First-principles data

non-crystalline InGaZnO4, O atom (bonded to 1 In, 1 Ga and 2 Zn; 2.52 Å from the defect) at an O vacancy (charge 0; the missing O was bonded to 3 In and 1 Zn; nearest metals In at 1.3 Å, In at 2.1 Å, Zn at 2.2 Å, In at 2.9 Å and Ga at 3.0 Å) | r²SCAN (remark: not checked against measurements; a learned potential made the glass; with the core hole its sign may differ) | O 1s XPS binding energy shift (initial-state approximation) referenced to the mean of all O sites in the defect-free film: 0.57 eV | initial-state O 1s core-level binding energy shift relative to the same atom in the defect-free structure: 0.48 eV